Computed values

formula, symmetry, method, result
Cs2Rb3TlF6, C2/m, DFT (r2SCAN), m_h* along b 2.5 m_e; hole effective mass at 2 degrees from the crystallographic c direction 16 m_e
HgIrF6, R-3, DFT (r2SCAN), in-plane (ab) hole effective mass 5.9 m_e; hole effective mass along [001] 5.8 m_e
K3Li2NbF9, P-3m1, DFT (r2SCAN), in-plane (ab) hole effective mass 18 m_e
rhombohedral Ca₃Na₆P₄S₁₆, "R3m, No. 160", DFT (r2SCAN), in-plane (ab) hole effective mass 13 m_e; hole effective mass along [001] 0.62 m_e
monoclinic CrO₁₂SbSe₄, "P2₁/c, No. 14", r2SCAN+U, hole effective mass along [001] 49 m_e
monoclinic BiBrMgS₂, "C2/m, No. 12", DFT (r2SCAN), m_h* along b 1.4 m_e; effective hole mass parallel to a 1.7 m_e; effective hole mass along the ab-plane normal 2.3 m_e
orthorhombic Cs₃FeSe₃, "Cmce, No. 64", r2SCAN+rVV10, m_h* along b 3.0 m_e; hole effective mass along [001] 7.8 m_e; effective hole mass parallel to a 33 m_e
CsLaMnTe3, Cmcm, r2SCAN+rVV10, effective hole mass parallel to a 2.0 m_e; m_h* along b 2.9 m_e; hole effective mass along [001] 3.9 m_e
orthorhombic AuPSe, "Pca2₁, No. 29", r2SCAN+rVV10, effective hole mass parallel to a 0.34 m_e; hole effective mass along [001] 0.55 m_e; m_h* along b 0.96 m_e
MnScCl6, C2, r2SCAN+U+rVV10, hole effective mass at 11° from [101] 1.2 m_e; m_h* along b 2.5 m_e; hole effective mass at 11° from [101̄] 24 m_e
monoclinic BiCa₄O₁₃P₃, "P2₁/m, No. 11", DFT (r2SCAN), m_h* along b 1.4 m_e; hole effective mass at 3° from [101] 1.7 m_e; hole effective mass at 4° from [101̄] 23 m_e
C2H6N2S, P-1, r2SCAN+rVV10, hole effective mass at 3° from [011] 2.7 m_e; m* of holes at 11° from the normal to (100) 3.9 m_e; hole effective mass at 12° from [011̄] 8.4 m_e
tetragonal CoNbO₆Ra₂, "I4/mmm, No. 139", r2SCAN+U, in-plane (ab) hole effective mass 1.7 m_e; hole effective mass along [001] 0.82 m_e
monoclinic AsS₃Te, "P2₁/c, No. 14", r2SCAN+rVV10, m_h* along b 0.24 m_e; effective mass of holes normal to the (100) plane 0.58 m_e; hole effective mass along [001] 1.3 m_e
monoclinic Er₂Se₆Tl₃Y, "C2/m, No. 12", r2SCAN+rVV10, effective hole mass along the ab-plane normal 0.16 m_e; m_h* along b 0.46 m_e; effective hole mass parallel to a 0.46 m_e
SrSiN2, Pna21, DFT (r2SCAN), hole effective mass along [001] 0.82 m_e; effective hole mass parallel to a 2.2 m_e; m_h* along b 2.9 m_e
monoclinic molybdenum oxytrichloride, "P2₁/c, No. 14", r2SCAN+U+rVV10, hole effective mass at 7 degrees from the crystallographic c direction 3.7 m_e; m* of holes at 7° from the normal to (100) 22 m_e
rhombohedral Cl₆PaRb, "R3̄m, No. 166", r2SCAN+rVV10, in-plane (ab) hole effective mass 1.3 m_e; hole effective mass along [001] 3.2 m_e
Bi3VO7, P-1, DFT (r2SCAN), hole effective mass at 5° from [110] 8.7 m_e; hole effective mass at 31° from [11̄1̄] 22 m_e; hole effective mass at 9° from [11̄1] 38 m_e
monoclinic aminophenazone, "P2₁, No. 4", r2SCAN+rVV10, m* of holes at 12° from the normal to (100) 8.0 m_e; m_h* along b 8.4 m_e; hole effective mass at 12 degrees from the crystallographic c direction 27 m_e
orthorhombic tungsten trioxide, "P2₁2₁2₁, No. 19", DFT (r2SCAN), m_h* along b 1.9 m_e; effective hole mass parallel to a 2.2 m_e; hole effective mass along [001] 36 m_e
monoclinic C₁₃H₉BF₂N₂O, "Cc, No. 9", r2SCAN+rVV10, m_h* along b 6.2 m_e; effective mass of holes at 7° to the ab-plane normal 6.5 m_e; hole effective mass at 7° from the a axis 9.9 m_e
monoclinic CoMn₅O₁₂, "C2/m, No. 12", r2SCAN+U+rVV10, effective hole mass parallel to a 3.7 m_e; m_h* along b 3.8 m_e; effective hole mass along the ab-plane normal 19 m_e
Sm3CoAlS7, P63, DFT (r2SCAN), in-plane (ab) hole effective mass 14 m_e; hole effective mass along [001] 2.6 m_e